DFT results

formula	symmetry	case	theory	remark	result
SrAg2InGa	Imm2	neutral Ga interstitial, 25-atom cell	MS-B86bl	-	N(E) within ~0.4 eV of EF 0.395 states/eV per atom
Mg3Pd4Al2	P-3m1	Ag substituting for Pd (8-fold site), 1 in 16	DFT-r2SCAN	-	cell parameter a 4.382 Å; cell parameter along the c axis 8.388 Å; average nearest-neighbor distance at the 8-coordinate dopant site 2.718 Å; relative variation of the volume per atom 0.708 %
Mg2Cd2S3Te	R3m, #160	-	DFT-r2SCAN	-	cell parameter a 4.214 Å; cell parameter along the c axis 41.44 Å
ordered In0.5Al0.5Te(11-20) surface	R3m, #160	10.1 Å thick film	DFT-HSE06	-	calculated smallest direct gap 0.758 eV
Rh3Ni(100) surface	I4/mmm, #139	5.6 Å thick film	DFT-r2SCAN	doubtful	surface energy 2.58 J/m2
Pd8Si2S(110) surface	C2/m, #12	3.8 Å thick film	TM	doubtful: it includes the strain energy of another functional's geometry	surface energy 1.79 J/m2
ScHfRhCo	F-43m, #216	-	HISS	-	magnetization M 0.25 μB per atom
BaSn2Te3(100) surface	C2/c, #15	14.0 Å thick film	DFT (LDA)	doubtful: it includes the strain energy of another functional's geometry	surface energy 0.35 J/m2
Ba3LaTa2O9	P-3m1, #164	point defect Nb_Ta, 1 out of 6	r2SCAN-L	-	N(E) within ~0.4 eV of EF 0.220 states/eV per atom
NaScTiSnO6	R3, #146	-	MACE-MPA-0 (machine-learned potential)	-	volume 11.8 Å^3/atom
AuCu3-type YTl3	Pm-3m	-	OFR2	doubtful: it includes the strain energy of another functional's geometry	ΔHf -0.29 eV/atom
Lu6Al2N	Fm-3m, #225	-	r2SCAN+SOC	-	N(E) within ~0.4 eV of EF 0.722 states/eV per atom
SrLaAgSTe2(010) surface	Cmcm, #63	21.6 Å thick film	DFT-HSE06	-	average nearest-neighbour interatomic distance 2.811 Å; extent of the slab's atomic coordinates along the surface normal 19.91 Å; closest atom–atom distance 2.643 Å
BeAg2SnSe4(100) surface	I-4, #82	11.8 Å thick film	PET-OMat-S (machine-learned potential)	-	surface energy 0.55 J/m2
ScSe2	P-1, #2	two-dimensional crystal, 1-layer-thick film	HSE06+D3	-	cleaving energy 0.29 J/m2
Pt2CuAl(100) surface	I4/mmm, #139	6.0 Å thick film	SOGGA	-	N(E) within ~0.2 eV of EF 0.356 states/eV per atom
ReGe5N6O3	P1, #1	middle pair	DFT-HSE06	-	cell parameter a 7.585 Å; lattice parameter b 7.654 Å; cell parameter along the c axis 7.784 Å; shortest Re···Re pair distance d_min 4.385 Å
Ti4CuGaN2	P-6m2, #187	point defect Au_Cu, 1 out of 4	optB86b-vdW	-	N(E) within ~0.4 eV of EF 0.564 states/eV per atom
KScSe2(10-10) surface	P-3m1, #164	13.6 Å thick film	MS1	-	surface energy 0.41 J/m2
ordered W1.5Mo1.5Pt	P-4m2, #115	neutral point defect V_Pt (next to 4 Mo and 8 W), 32-atom host supercell	DFT-r2SCAN	-	N(E) within ~0.4 eV of EF 0.823 states/eV per atom
WMoSTe3	P3m1, #156	point defect Br_S (next to 3 Mo), 1 out of 6	SevenNet-l3i5 (machine-learned potential)	doubtful: it includes the strain energy of another functional's geometry	substitution energy 0.46 eV
V12Al3Ge	Pmmm, #47	neutral antisite vanadium on the Al sublattice (site 2 of 2), 32-atom host supercell	DFT-r2SCAN	-	N(E) within ~0.4 eV of EF 1.207 states/eV per atom
Hf2CrN3	Immm	(001) surface, 9.2 Å film	DFT-r2SCAN	-	surface energy 2.79 J/m2
Hf4AlC2Te	P-6m2, #187	neutral point defect Al_Hf (site 1 of 2), 32-atom host supercell, chemical potentials taken from the elemental phases	BLYP	doubtful: it includes the strain energy of another functional's geometry	E_form 1.98 eV